DFT results

* free-standing (01-11) film of 6 cation layers cut from hexagonal (P-3m1) La2O3, 2×1 slab supercell, top and bottom each binding 3 NH3 per 55 Å² cell, (hkl) in the 3.9 × 3.9 × 6.1 Å setting: PBEsol on r2SCAN+rVV10 geometries (remark: not checked against measurements) surface energy (mean of both faces, relative to the crystal and free NH3 at 0 K) 0.2 J/m², energy relative to the bulk hexagonal (P-3m1) phase and free NH3 at 0 K 58.5 meV per cation, energy change from the bare film (per NH3 taken up, negative if favorable) -0.586 eV
* titanium nitride [Fm-3m, #225], (113)-oriented surface, unreconstructed step vicinal to Ti-terminated (111), second-lowest-energy edge termination in PBEsol at midway chemical potentials, least-coordinated atom Ti with 3 neighbours, 0.33 excess N per step period relative to bulk and terraces: r2SCAN+rVV10 on rescaled PBEsol geometries (remark: not checked against measurements; run without spin, though a magnetic state lies lower) surface energy (chemical potentials midway between the pure elements' limits) 3.3 J/m²
* (001)-cut slab of θ-Al2O3 (C2/m) with 3 cationic layers and vacuum on both sides, Miller indices referred to a 11.8 × 2.9 × 5.6 Å cell, clean surface: PBEsol on r2SCAN+rVV10 geometries (remark: not checked against measurements; it may have no barrier to the lower form; only metastable) surface energy (mean of both faces) 1.9 J/m², energy relative to the bulk α (corundum, R-3c) phase 785.3 meV per cation, magnitude of the difference between its faces' vacuum levels 0.59 eV
* Pca2_1 Hf0.5Zr0.5O2 (110) slab in vacuum (4 cation layers), P_s along c, interleaved Hf and Zr atomic layers, nothing adsorbed: r2SCAN on r2SCAN+rVV10 geometries (remark: not checked against measurements; it may have no barrier to the lower form; only metastable) surface energy (mean of both faces) 1.6 J/m², energy relative to the bulk monoclinic (P21/c) phase 1000.2 meV per cation, magnitude of the difference between its faces' vacuum levels 0.00 eV
* a free-standing (001) film of 10 cation layers cut from rutile (P42/mnm) TiO2, 2×2 cell, with 2 × (O replaced by 2 Cl) on each face per 84 Å² cell: r2SCAN on r2SCAN+rVV10 geometries (remark: not checked against measurements) surface energy (mean of both faces, relative to the crystal and free HCl and H2O at 0 K) 0.8 J/m², energy change from the bare film (per O replaced by 2 Cl, taking up HCl and giving off H2O, negative if favorable) -1.633 eV, magnitude of the difference between its faces' vacuum levels 0.01 eV
* free-standing α-PbO2-type (Pbcn) GeO2(100) slab with 6 cation layers, H2O adsorbed on both surfaces at 1 per 25 Å² each, indexed to lattice parameters 4.3, 5.3 and 4.8 Å: one-shot HSE06 on r2SCAN+rVV10 orbitals and geometries (remark: the same calculation in r2SCAN+rVV10 missed its lab check) surface energy (mean of both faces, relative to the crystal and free H2O at 0 K) 0.5 J/m², energy change from the bare film (per H2O taken up, negative if favorable) -1.877 eV
* a free-standing (210) film of 8 cation layers cut from antipolar orthorhombic (Pbca) ZrO2, indexed on a 10.1 × 5.3 × 5.1 Å cell, with 6 H2O taken up on each face per 74 Å² cell: LDA on r2SCAN+rVV10 geometries (remark: the same calculation in r2SCAN+rVV10 missed its lab check) surface energy (mean of both faces, relative to the crystal and free H2O at 0 K) -0.7 J/m², energy change from the bare film (per H2O taken up, negative if favorable) -1.841 eV